Simulation summary

gaseous OsO2Cl2⁻ (anion of: dichlorodioxoosmium) was studied in ωB97M-V//ωB97X-D3(BJ), where its ground-state spin multiplicity equals 2.

Within ωB97M-V//PBE0-D3(BJ), gaseous Ni(EtCp)2 is found to have a ground-state spin multiplicity of 3.

gaseous NC4H8⁺ (rearranged, cation of: the neutral radical of the pyrrolidino ligand) was studied in ωB97M-V//ωB97X-D3(BJ), where its ground-state spin multiplicity equals 1.

gaseous MoCl4(NMe2)⁺ (cation of: tetrachloro(dimethylamido)molybdenum) was studied in ωB97M-V//ωB97X-D3(BJ), where its ground-state spin multiplicity equals 1.

gaseous Ni(dmamp)⁻ (anion of: (1-dimethylamino-2-methyl-2-propoxo)nickel) was studied in ωB97M-V//ωB97X-D3(BJ) (remark: a ground state's spin is unsure), where its ground-state spin multiplicity equals 3.

Within ωB97M-V//ωB97X-D3(BJ), gaseous Mo(CO)4(NH3)⁺ (cation of: amminetetracarbonylmolybdenum) is found to have a ground-state spin multiplicity of 2.

gaseous ZrCpF (name: (cyclopentadienyl)fluorozirconium) was studied in ωB97M-V//ωB97X-D3(BJ), where its ground-state spin multiplicity equals 3.

Within ωB97M-V//ωB97X-D3(BJ), gaseous Mn(CO)⁺ (cation of: carbonylmanganese) is found to have a ground-state spin multiplicity of 7.

gaseous In(NCO)2⁺ (cation of: bis(isocyanato)indium) was studied in ωB97M-V//ωB97X-D3(BJ), where its ground-state spin multiplicity equals 1.

Within ωB97M-V//ωB97X-D3(BJ), gaseous CFCl (name: chlorofluoromethylene) is found to have a ground-state spin multiplicity of 1.

gaseous NiCp(allyl)⁻ (anion of: (allyl)(cyclopentadienyl)nickel) was studied in ωB97M-V//ωB97X-D3(BJ), where its ground-state spin multiplicity equals 2.

gaseous Nb(NEt2)2⁺ (rearranged, cation of: bis(diethylamido)niobium) was studied in ωB97M-V//ωB97X-D3(BJ), where its ground-state spin multiplicity equals 3.

gaseous Rh(SiH3)(CO)⁻ (anion of: carbonyl(silyl)rhodium) was studied in ωB97M-V//ωB97X-D3(BJ), where its ground-state spin multiplicity equals 2.

gaseous FeOBr⁻ (anion of: bromooxoiron) was studied in ωB97M-V//ωB97X-D3(BJ), where its ground-state spin multiplicity equals 5.

Within ωB97M-V//ωB97X-D3(BJ), gaseous Mo(EtCp) (name: (ethylcyclopentadienyl)molybdenum) is found to have a ground-state spin multiplicity of 6.

Within ωB97M-V//ωB97X-D3(BJ), gaseous Os(OH)⁻ (anion of: hydroxoosmium) is found to have a ground-state spin multiplicity of 5.

gaseous Ir(OH)3⁺ (cation of: trihydroxoiridium) was studied in ωB97M-V//ωB97X-D3(BJ), where its ground-state spin multiplicity equals 2.

gaseous TiCp(OH)2⁺ (cation of: (cyclopentadienyl)dihydroxotitanium) was studied in ωB97M-V//ωB97X-D3(BJ), where its ground-state spin multiplicity equals 1.

Within ωB97M-V//ωB97X-D3(BJ), gaseous RuClF4 is found to have a ground-state spin multiplicity of 4.

gaseous V(O)Me2⁻ (anion of: dimethyloxovanadium) was studied in ωB97M-V//ωB97X-D3(BJ), where its ground-state spin multiplicity equals 3.

Within ωB97M-V//ωB97X-D3(BJ), gaseous Rh(PMe3)⁺ (cation of: (trimethylphosphine)rhodium) is found to have a ground-state spin multiplicity of 3.

Within ωB97M-V//ωB97X-D3(BJ), gaseous Sb(SiMe3)2⁺ (cation of: bis(trimethylsilyl)antimony) (remark: a ground state's spin is unsure) is found to have a ground-state spin multiplicity of 1.

gaseous SiMe(NMe2)2⁺ (cation of: bis(dimethylamido)(methyl)silicon) was studied in ωB97M-V//ωB97X-D3(BJ), where its ground-state spin multiplicity equals 1.

gaseous InMeBr⁻ (anion of: bromo(methyl)indium) was studied in ωB97M-V//ωB97X-D3(BJ), where its ground-state spin multiplicity equals 1.

Within ωB97M-V//ωB97X-D3(BJ), gaseous Mo(CO)3(PH3)⁻ (anion of: tricarbonyl(phosphine)molybdenum) is found to have a ground-state spin multiplicity of 2.

Within ωB97M-V//ωB97X-D3(BJ), gaseous Ni(EtCp)F (name: (ethylcyclopentadienyl)fluoronickel) is found to have a ground-state spin multiplicity of 3.

Within ωB97M-V//ωB97X-D3(BJ), gaseous CH2CH2OH is found to have a ground-state spin multiplicity of 2.

gaseous Mo(iPr-amd)3 (iPr-amd: N,N'-diisopropylacetamidinato) was studied in ωB97M-V//PBE0-D3(BJ), where its ground-state spin multiplicity equals 4.

Within ωB97M-V//ωB97X-D3(BJ), gaseous MoCp⁻ (anion of: (cyclopentadienyl)molybdenum) is found to have a ground-state spin multiplicity of 7.

Within ωB97M-V//PBE0-D3(BJ), gaseous RhHBr2 (remark: a ground state's spin is unsure) is found to have a ground-state spin multiplicity of 1.

gaseous Hf(OiPr) (name: isopropoxohafnium) was studied in ωB97M-V//ωB97X-D3(BJ), where its ground-state spin multiplicity equals 2.

gaseous PtO(OH)2 (name: dihydroxooxoplatinum) was studied in ωB97M-V//ωB97X-D3(BJ), where its ground-state spin multiplicity equals 1.